{"formula": "3C-SiC", "sg": "F-43m", "case": "Pt on Si's site, in its lowest form at each charge", "xc": "DFT-r2SCAN", "remark": "the spin is unsure; not checked against measurements", "isotropic principal value of the elastic dipole (positive if it expands the crystal) (charge -1, Fermi level at the valence band top) [eV]": 10.7}
{"formula": "zinc-blende GaAs", "sg": "F-43m", "case": "Ga on As's site, in its lowest form at each charge", "xc": "DD-r2SCAN", "isotropic principal value of the elastic dipole (positive if it expands the crystal) (charge -2, Fermi level at the valence band top) [eV]": 2.8}